Simulation summary

crystal	symmetry	system	method	remark	⁶⁷Zn HFC tensor eigenvalue of least magnitude [MHz]	⁶⁷Zn principal hyperfine coupling constant (intermediate in magnitude) [MHz]	⁶⁷Zn A-tensor principal value (largest by magnitude) [MHz]
wurtzite ZnO	P63mc	Cu on Zn's site next to N on O's site, charge +2, spin 1, about Cs symmetry, nucleus: Zn with 3 O at 1.95 Å and 1 N at 2.13 Å, 2.13 Å from the atom with the most spin	HSE06	the isotropic part lacks core polarization	2.24	3.49	6.24